| Formula | Case | Theory | Remark | Activation barrier (from the start of the path) [eV] | Reverse barrier (from the adsorbed products) [eV] | Overall barrier (largest rise from any state to a later one, desorption included) [eV] |
|---|---|---|---|---|---|---|
| amorphous SiO$_{2}$ with a surface OH density of 4.1 nm⁻² | reaction O-H* + O-La(OH)2* → (O)2La(OH)* + H2O (condensation; following O-H* + LaCp3 → O-La(C5H5)2* + CpH and then O-La(C5H5)2* + H2O → O-La(C5H5)(OH)* + CpH and then O-La(C5H5)(OH)* + H2O → O-La(OH)2* + CpH; the grafted La is bonded to two O and three OH of the surface), calculated in a cell of 1.45 square nanometers | HSE06-D3(BJ)//r2SCAN+rVV10 with a ωB97M-V cluster correction | not checked against measurements; one patch of a glass that a learned potential made; other bonds change too | 0.09 | 0.26 | 0.94 |